Computed values

- Zn5Se3STe (Cm), +2% biaxial strain parallel to (001), zero out-of-plane strain: DFT-HSE06 calculated E_gap 1.89 eV
- rock-salt ZnO, shear strain of +3.6% between the [110] and [001] directions: DFT-PBEsol energy difference ΔE with respect to the unstrained lattice 3.338 meV per atom, shearing stress (τ) 3.043 GPa
- Ti5InAl4 (P4/mmm): DFT-r2SCAN density of states N(E) averaged over approximately EF ± 0.2 eV 0.787 states/eV per atom
- TiSiO4 (I41/a): PBEsol+SOC (remark: without LO-TO splitting) highest-frequency Γ mode without LO–TO splitting 890 cm^-1